Formula  Space group  System  Theory  Remark  Work function Φ [eV]  experiment
TiN(332)  Fm-3m, No. 225  unreconstructed, vicinal to Ti-ended (111), second lowest-energy edge termination in PBEsol at midway chemical potentials, whose least coordinated atom is Ti with 2 neighbours, with 0.33 fewer N atoms per period than the crystal and its terraces would have  GGA-PBEsol  not checked against measurements  4.2  TiN (Fm-3m): work function = 3.74 eV